Formula  Space group  System  Functional  Result  experiment
ScMg2Ni  I4/mmm  -  r²SCAN  calculated density 3.37 g cm⁻³; signed distance to the hull of all other phases (positive above) 46 meV per atom; cohesive energy (E_coh) 3.21 eV/atom; density of states at the Fermi level 0.61 per eV per atom  -
Sr9Ca17PbO27  R3m  -  r²SCAN  calculated density 4.32 g cm⁻³; signed distance to the hull of all other phases (positive above) 34 meV per atom; cohesive energy (E_coh) 5.46 eV/atom  -
Sr2CuO2Se  P4/mmm  -  r²SCAN  calculated density 5.46 g cm⁻³; signed distance to the hull of all other phases (positive above) 24 meV per atom; cohesive energy (E_coh) 4.70 eV/atom  -
TaV3C  C2/m  -  r²SCAN  calculated density 8.88 g cm⁻³; signed distance to the hull of all other phases (positive above) 115 meV per atom; cohesive energy (E_coh) 6.21 eV/atom; density of states at the Fermi level 0.73 per eV per atom  -
YPd8Au2  C2/m  -  r²SCAN  calculated density 12.43 g cm⁻³; signed distance to the hull of all other phases (positive above) 12 meV per atom; cohesive energy (E_coh) 4.34 eV/atom; density of states at the Fermi level 0.65 per eV per atom  -
LaGaSe2  R-3m  -  r²SCAN+rVV10  calculated density 5.23 g cm⁻³; signed distance to the hull of all other phases (positive above) 207 meV per atom; cohesive energy (E_coh) 4.59 eV/atom  -
Cu2CdSiTeSe3  Cm  -  r²SCAN  calculated density 5.53 g cm⁻³; signed distance to the hull of all other phases (positive above) 21 meV per atom; cohesive energy (E_coh) 3.32 eV/atom  -
Y8P3S4  C2/m  -  r²SCAN  calculated density 4.49 g cm⁻³; signed distance to the hull of all other phases (positive above) 16 meV per atom; cohesive energy (E_coh) 5.67 eV/atom; density of states at the Fermi level 0.36 per eV per atom  -
Mg3BeFe4P16O48  P2  -  r²SCAN+U  calculated density 3.05 g cm⁻³; signed distance to the hull of all other phases (positive above) 20 meV per atom  -
LaCu2  P6/mmm  -  r²SCAN  calculated density 7.13 g cm⁻³; cohesive energy (E_coh) 4.10 eV/atom; density of states at the Fermi level 0.575 per eV per atom  -
C2/c FeSiO3 clinopyroxene  -  -  r²SCAN+U  calculated density 3.93 g cm⁻³; signed distance to the hull of all other phases (positive above) 3 meV per atom  FeSiO3 (orthopyroxene, Pbca): density = 4 g/cm³ (298 K)
Ba3LaS4  P2/c  -  r²SCAN+rVV10  calculated density 4.65 g cm⁻³; signed distance to the hull of all other phases (positive above) 30 meV per atom; cohesive energy (E_coh) 5.32 eV/atom; density of states at the Fermi level 0.30 per eV per atom  -
Zr2CdN  P63/mmc  no spin  r²SCAN  calculated density 7.31 g cm⁻³; cohesive energy (E_coh) 5.39 eV/atom; density of states at the Fermi level 0.366 per eV per atom  -
FeZn  P4/mmm  -  r²SCAN  calculated density 8.04 g cm⁻³; signed distance to the hull of all other phases (positive above) 10 meV per atom; cohesive energy (E_coh) 3.08 eV/atom; density of states at the Fermi level 0.40 per eV per atom  -
hübnerite (MnWO4)  -  -  r²SCAN+U+rVV10  calculated density 7.31 g cm⁻³; signed distance to the hull of all other phases (positive above) -106 meV per atom  density = 7.2 g/cm³ (huebnerite, mineral, from specific gravity)
Cs2SmF5  Pnma  -  r²SCAN  calculated density 5.09 g cm⁻³; signed distance to the hull of all other phases (positive above) -18 meV per atom  -
Ho3Pd8Bi4  Fm-3m  -  r²SCAN  calculated density 11.94 g cm⁻³; signed distance to the hull of all other phases (positive above) 124 meV per atom; density of states at the Fermi level 0.56 per eV per atom  -
ZnTi4N3  P63/mmc  -  GGA-PBEsol  calculated density 5.64 g cm⁻³; signed distance to the hull of all other phases (positive above) 33 meV per atom; density of states at the Fermi level 0.55 per eV per atom  -
ZrTe5  Cmcm  -  rev-vdW-DF2  calculated density 6.02 g cm⁻³; signed distance to the hull of all other phases (positive above) -6 meV per atom; density of states at the Fermi level 0.05 per eV per atom  density = 6.079 g/cm³ (298 K, pycnometry)
Hf2C  P-3m1  -  r²SCAN  calculated density 12.41 g cm⁻³; signed distance to the hull of all other phases (positive above) 47 meV per atom; cohesive energy (E_coh) 7.51 eV/atom; density of states at the Fermi level 0.57 per eV per atom  -
pyrite-type PdAs2  -  -  r²SCAN+rVV10  calculated density 7.86 g cm⁻³; signed distance to the hull of all other phases (positive above) -111 meV per atom; cohesive energy (E_coh) 3.88 eV/atom; density of states at the Fermi level 0.14 per eV per atom  density = 7.93 g/cm³ (pyrite, single crystal, calculated from the measured unit cell)
Pd5GaP  P4/mmm  -  r²SCAN  calculated density 10.17 g cm⁻³; signed distance to the hull of all other phases (positive above) -18 meV per atom; cohesive energy (E_coh) 4.40 eV/atom; density of states at the Fermi level 0.12 per eV per atom  -
BaCu4S4  P-3m1  -  r²SCAN  calculated density 5.26 g cm⁻³; signed distance to the hull of all other phases (positive above) 174 meV per atom; cohesive energy (E_coh) 3.87 eV/atom; density of states at the Fermi level 0.20 per eV per atom  -
BaMg12  I4/mmm  -  GGA-PBEsol  calculated density 2.18 g cm⁻³; signed distance to the hull of all other phases (positive above) 5 meV per atom; density of states at the Fermi level 0.43 per eV per atom  -
Ag5Cd3  Cmmm  -  r²SCAN+rVV10  calculated density 10.13 g cm⁻³; signed distance to the hull of all other phases (positive above) 2 meV per atom; cohesive energy (E_coh) 2.54 eV/atom; density of states at the Fermi level 0.27 per eV per atom  -
Cd8Zn3PtTe12  P1  -  r²SCAN+rVV10  calculated density 6.08 g cm⁻³; signed distance to the hull of all other phases (positive above) 86 meV per atom; cohesive energy (E_coh) 2.59 eV/atom  -
Sc3SbO  Pm-3m  -  r²SCAN+rVV10  calculated density 5.27 g cm⁻³; signed distance to the hull of all other phases (positive above) 215 meV per atom; cohesive energy (E_coh) 5.28 eV/atom; density of states at the Fermi level 1.04 per eV per atom  -
V6IrSi  F4132  -  r²SCAN  calculated density 8.34 g cm⁻³; signed distance to the hull of all other phases (positive above) 1 meV per atom; cohesive energy (E_coh) 5.51 eV/atom; density of states at the Fermi level 0.76 per eV per atom  -
Ti5N2  C2/c  -  r²SCAN+rVV10  calculated density 4.86 g cm⁻³; signed distance to the hull of all other phases (positive above) 31 meV per atom; cohesive energy (E_coh) 6.14 eV/atom; density of states at the Fermi level 0.52 per eV per atom  -
Ca12MnV7O32  P1  -  r²SCAN  calculated density 3.56 g cm⁻³; signed distance to the hull of all other phases (positive above) 2 meV per atom; cohesive energy (E_coh) 5.94 eV/atom  -
Fe3AuN  Pm-3m  -  r²SCAN  calculated density 10.75 g cm⁻³; signed distance to the hull of all other phases (positive above) -5 meV per atom; cohesive energy (E_coh) 4.51 eV/atom; density of states at the Fermi level 0.48 per eV per atom  -
Sb8S3  R-3m  -  r²SCAN+rVV10  calculated density 5.79 g cm⁻³; signed distance to the hull of all other phases (positive above) 58 meV per atom; cohesive energy (E_coh) 2.94 eV/atom; density of states at the Fermi level 0.05 per eV per atom  -